{"formula": "HfPdZn", "sg": "Cmcm", "xc": "DFT-r2SCAN", "electrons per atom (filled shells, Hf 5d)": 3.2, "band centre from the Fermi level (filled shells, Hf 5d) [eV]": -2.62, "electrons per atom (filled shells, Pd 4d)": 9.2, "band centre from the Fermi level (filled shells, Pd 4d) [eV]": -4.27, "electrons per atom (filled shells, Zn 3d)": 9.9, "band centre from the Fermi level (filled shells, Zn 3d) [eV]": -7.57}
{"formula": "C26H32N4NiO4P2S4", "sg": "P-1", "xc": "r²SCAN+rVV10", "electrons per atom (filled shells, C 2p)": 2.8, "band centre from the valence band top (filled shells, C 2p) [eV]": -5.85, "electrons per atom (filled shells, P 3p)": 1.7, "band centre from the valence band top (filled shells, P 3p) [eV]": -5.76, "electrons per atom (filled shells, O 2p)": 4.3, "band centre from the valence band top (filled shells, O 2p) [eV]": -5.50}
{"formula": "N2S3Sc4", "sg": "C2/m", "xc": "DFT-r2SCAN", "electrons per atom (filled shells, Sc 3d)": 1.4, "band centre from the valence band top (filled shells, Sc 3d) [eV]": -2.21, "electrons per atom (filled shells, N 2p)": 4.2, "band centre from the valence band top (filled shells, N 2p) [eV]": -1.67, "electrons per atom (filled shells, S 3p)": 4.9, "band centre from the valence band top (filled shells, S 3p) [eV]": -2.57}
{"formula": "Co3Pt", "sg": "Pmm2", "xc": "DFT-r2SCAN", "electrons per atom (filled shells, Co 3d)": 7.7, "band centre from the Fermi level (filled shells, Co 3d) [eV]": -2.71, "electrons per atom (filled shells, Pt 5d)": 9.0, "band centre from the Fermi level (filled shells, Pt 5d) [eV]": -4.28}
{"formula": "FePt3Zn", "sg": "C2/c", "xc": "DFT-r2SCAN", "electrons per atom (filled shells, Fe 3d)": 6.4, "band centre from the Fermi level (filled shells, Fe 3d) [eV]": -3.83, "electrons per atom (filled shells, Pt 5d)": 9.1, "band centre from the Fermi level (filled shells, Pt 5d) [eV]": -3.42, "electrons per atom (filled shells, Zn 3d)": 10, "band centre from the Fermi level (filled shells, Zn 3d) [eV]": -7.35}
{"formula": "Gd2In", "sg": "P6_3/mmc", "xc": "DFT-r2SCAN", "electrons per atom (filled shells, In 5p)": 2.4, "band centre from the Fermi level (filled shells, In 5p) [eV]": -1.23}
{"formula": "La2Ga4O9", "sg": "Pbam", "xc": "DFT-r2SCAN", "electrons per atom (filled shells, La 5d)": 1.1, "band centre from the valence band top (filled shells, La 5d) [eV]": -2.49, "electrons per atom (filled shells, La 4f)": 0.2, "band centre from the valence band top (filled shells, La 4f) [eV]": -1.58, "electrons per atom (filled shells, Ga 4s)": 0.5, "band centre from the valence band top (filled shells, Ga 4s) [eV]": -5.43}
{"formula": "Cs2CuMnI6", "sg": "I4/mmm", "xc": "r²SCAN+U+rVV10", "electrons per atom (filled shells, Cs 5p)": 6.0, "band centre from the valence band top (filled shells, Cs 5p) [eV]": -7.63, "electrons per atom (filled shells, Cu 3d)": 9.7, "band centre from the valence band top (filled shells, Cu 3d) [eV]": -2.17, "electrons per atom (filled shells, Mn 3d)": 5.3, "band centre from the valence band top (filled shells, Mn 3d) [eV]": -4.27}
{"formula": "Br5ClTiTl2", "sg": "I4mm", "xc": "r²SCAN+rVV10", "electrons per atom (filled shells, Cl 3p)": 5.4, "band centre from the valence band top (filled shells, Cl 3p) [eV]": -2.34}
{"formula": "Bi3O10P2", "sg": "P-1", "xc": "DFT-r2SCAN", "electrons per atom (filled shells, Bi 6s)": 1.7, "band centre from the valence band top (filled shells, Bi 6s) [eV]": -7.93, "electrons per atom (filled shells, Bi 6p)": 1.2, "band centre from the valence band top (filled shells, Bi 6p) [eV]": -3.93, "electrons per atom (filled shells, P 3p)": 1.0, "band centre from the valence band top (filled shells, P 3p) [eV]": -5.15}
{"formula": "Cs4F2H3K", "sg": "Immm", "xc": "r²SCAN+rVV10", "electrons per atom (filled shells, Cs 5p)": 5.9, "band centre from the valence band top (filled shells, Cs 5p) [eV]": -8.32, "electrons per atom (filled shells, K 3p)": 6.0, "band centre from the valence band top (filled shells, K 3p) [eV]": -13.40, "electrons per atom (filled shells, H 1s)": 1.6, "band centre from the valence band top (filled shells, H 1s) [eV]": -0.61}
{"formula": "Cs4KO6Re", "sg": "C2/m", "xc": "DFT-r2SCAN", "electrons per atom (filled shells, O 2p)": 5.0, "band centre from the valence band top (filled shells, O 2p) [eV]": -1.61}
{"formula": "BiInO8Ta2", "sg": "P-1", "xc": "DFT-r2SCAN", "electrons per atom (filled shells, Bi 6s)": 1.8, "band centre from the valence band top (filled shells, Bi 6s) [eV]": -7.59, "electrons per atom (filled shells, Bi 6p)": 1.2, "band centre from the valence band top (filled shells, Bi 6p) [eV]": -3.64, "electrons per atom (filled shells, In 5s)": 0.5, "band centre from the valence band top (filled shells, In 5s) [eV]": -5.21}
{"formula": "Co3Ga2Gd", "sg": "P6/mmm", "xc": "DFT-r2SCAN", "electrons per atom (filled shells, Ga 4s)": 1.1, "band centre from the Fermi level (filled shells, Ga 4s) [eV]": -7.34, "electrons per atom (filled shells, Ga 4p)": 2.4, "band centre from the Fermi level (filled shells, Ga 4p) [eV]": -3.64}
{"formula": "InY6Zn", "sg": "I4/mmm", "xc": "DFT-r2SCAN", "electrons per atom (filled shells, In 5p)": 2.7, "band centre from the Fermi level (filled shells, In 5p) [eV]": -1.78}
{"formula": "CaGe2Sr2", "sg": "P4/mbm", "xc": "DFT-r2SCAN", "electrons per atom (filled shells, Ge 4s)": 1.7, "band centre from the Fermi level (filled shells, Ge 4s) [eV]": -7.68, "electrons per atom (filled shells, Ge 4p)": 3.8, "band centre from the Fermi level (filled shells, Ge 4p) [eV]": -1.44}
{"formula": "AsHf4Ir", "sg": "P4/mcc", "xc": "DFT-r2SCAN", "electrons per atom (filled shells, As 4p)": 3.6, "band centre from the Fermi level (filled shells, As 4p) [eV]": -4.38}
{"formula": "AgY3", "sg": "Pnma", "xc": "DFT-r2SCAN", "electrons per atom (filled shells, Y 4d)": 2.1, "band centre from the Fermi level (filled shells, Y 4d) [eV]": -1.10, "electrons per atom (filled shells, Ag 4d)": 9.7, "band centre from the Fermi level (filled shells, Ag 4d) [eV]": -5.34}
{"formula": "BiCa2Pd4Sn3", "sg": "P-4m2", "xc": "DFT-r2SCAN", "electrons per atom (filled shells, Bi 6s)": 1.8, "band centre from the Fermi level (filled shells, Bi 6s) [eV]": -11.24, "electrons per atom (filled shells, Bi 6p)": 3.4, "band centre from the Fermi level (filled shells, Bi 6p) [eV]": -3.37}
{"formula": "C5H4Br2CuN", "sg": "P2_1/c", "xc": "r²SCAN+rVV10", "electrons per atom (filled shells, N 2p)": 3.2, "band centre from the valence band top (filled shells, N 2p) [eV]": -5.85, "electrons per atom (filled shells, H 1s)": 0.6, "band centre from the valence band top (filled shells, H 1s) [eV]": -7.26, "electrons per atom (filled shells, Cu 3d)": 9.8, "band centre from the valence band top (filled shells, Cu 3d) [eV]": -1.09}
{"formula": "Mo2Si6Ta", "sg": "C222", "xc": "DFT-r2SCAN", "electrons per atom (filled shells, Ta 5d)": 4.6, "band centre from the Fermi level (filled shells, Ta 5d) [eV]": -3.23, "electrons per atom (filled shells, Mo 4d)": 5.7, "band centre from the Fermi level (filled shells, Mo 4d) [eV]": -3.23, "electrons per atom (filled shells, Si 3p)": 2.6, "band centre from the Fermi level (filled shells, Si 3p) [eV]": -4.96}
{"formula": "CGa2Nb3", "sg": "P4_132", "xc": "DFT-r2SCAN", "electrons per atom (filled shells, C 2p)": 3.2, "band centre from the Fermi level (filled shells, C 2p) [eV]": -4.13}
{"formula": "Ba2YTi3O8", "sg": "P4/mmm", "xc": "r²SCAN+U", "electrons per atom (filled shells, Ba 5p)": 5.9, "band centre from the Fermi level (filled shells, Ba 5p) [eV]": -13.70, "electrons per atom (filled shells, Y 4d)": 1.4, "band centre from the Fermi level (filled shells, Y 4d) [eV]": -5.10, "electrons per atom (filled shells, Ti 3d)": 2.2, "band centre from the Fermi level (filled shells, Ti 3d) [eV]": -4.55}
{"formula": "In6LaPd4", "sg": "I-42m", "xc": "DFT-r2SCAN", "electrons per atom (filled shells, In 5s)": 1.2, "band centre from the Fermi level (filled shells, In 5s) [eV]": -5.42, "electrons per atom (filled shells, In 5p)": 1.9, "band centre from the Fermi level (filled shells, In 5p) [eV]": -2.70}
{"formula": "O6PbSbTa", "sg": "P-31c", "xc": "DFT-r2SCAN", "electrons per atom (filled shells, Pb 6s)": 1.9, "band centre from the valence band top (filled shells, Pb 6s) [eV]": -5.44, "electrons per atom (filled shells, Pb 6p)": 0.8, "band centre from the valence band top (filled shells, Pb 6p) [eV]": -3.59, "electrons per atom (filled shells, Ta 5d)": 2.3, "band centre from the valence band top (filled shells, Ta 5d) [eV]": -4.32}
{"formula": "Ti2Co3Si2", "sg": "R3m", "xc": "DFT-r2SCAN", "electrons per atom (filled shells, Ti 3d)": 2.9, "band centre from the Fermi level (filled shells, Ti 3d) [eV]": -2.54, "electrons per atom (filled shells, Co 3d)": 8.0, "band centre from the Fermi level (filled shells, Co 3d) [eV]": -2.31, "electrons per atom (filled shells, Si 3p)": 3.2, "band centre from the Fermi level (filled shells, Si 3p) [eV]": -3.94}
{"formula": "Rh3Zn2In2", "sg": "C2/m", "xc": "DFT-r2SCAN", "electrons per atom (filled shells, Rh 4d)": 8.6, "band centre from the Fermi level (filled shells, Rh 4d) [eV]": -2.04, "electrons per atom (filled shells, Zn 3d)": 10, "band centre from the Fermi level (filled shells, Zn 3d) [eV]": -7.05, "electrons per atom (filled shells, In 5s)": 1.1, "band centre from the Fermi level (filled shells, In 5s) [eV]": -6.32}
{"formula": "AgGe4La2Rh3", "sg": "P-4m2", "xc": "DFT-r2SCAN", "electrons per atom (filled shells, La 5d)": 2.1, "band centre from the Fermi level (filled shells, La 5d) [eV]": -2.52, "electrons per atom (filled shells, La 4f)": 0.2, "band centre from the Fermi level (filled shells, La 4f) [eV]": -1.79, "electrons per atom (filled shells, Rh 4d)": 8.4, "band centre from the Fermi level (filled shells, Rh 4d) [eV]": -2.54}
{"formula": "CuNi", "sg": "R-3m", "xc": "DFT-r2SCAN", "electrons per atom (filled shells, Ni 3d)": 8.8, "band centre from the Fermi level (filled shells, Ni 3d) [eV]": -2.16, "electrons per atom (filled shells, Cu 3d)": 9.8, "band centre from the Fermi level (filled shells, Cu 3d) [eV]": -3.06}
{"formula": "NaBeInBr4", "sg": "P21/m", "xc": "r²SCAN+rVV10", "electrons per atom (filled shells, In 5s)": 1.9, "band centre from the valence band top (filled shells, In 5s) [eV]": -2.10, "electrons per atom (filled shells, In 5p)": 0.7, "electrons per atom (filled shells, Br 4p)": 5.4, "band centre from the valence band top (filled shells, Br 4p) [eV]": -2.24}
{"formula": "Ga3PdZr2", "sg": "Cm", "xc": "DFT-r2SCAN", "electrons per atom (filled shells, Zr 4d)": 3.0, "band centre from the Fermi level (filled shells, Zr 4d) [eV]": -1.92, "electrons per atom (filled shells, Pd 4d)": 9.2, "band centre from the Fermi level (filled shells, Pd 4d) [eV]": -3.68, "electrons per atom (filled shells, Ga 4s)": 1.0, "band centre from the Fermi level (filled shells, Ga 4s) [eV]": -7.06}
{"formula": "Co2La2Zn", "sg": "C2/c", "xc": "DFT-r2SCAN", "electrons per atom (filled shells, Zn 3d)": 9.9, "band centre from the Fermi level (filled shells, Zn 3d) [eV]": -7.12}